Simulation summary

formula & case & method & remark & d$_{min}$(W_ads-O_surf) [Å] & shortest donor-H-to-acceptor distance in O-H···Cl hydrogen bonds from the surface [Å] & largest change in W-Cl bond length on adsorption [Å] \\
\hline
WCl$_{5}$ on GaN(0001) terminated by a 3:1 mix of OH and H$_{2}$O on the top Ga atoms & adsorbed as the whole molecule, 0.95 per square nanometre & r2SCAN+rVV10 & the slab has an unscreened polarization field; the surface is metastable, as it has a lower form; at best metastable, as a reacted form is lower in r2SCAN+rVV10; a bond of the surface opens & 1.84 & 1.94 & 0.231 \\